Computed values

DFT-r2SCAN run on Au4Ni3 [I4/mmm, no. 139], spins ferromagnetic (remark: doubtful: it includes the strain energy of another functional's geometry) finished: formation energy = 0.1 eV per atom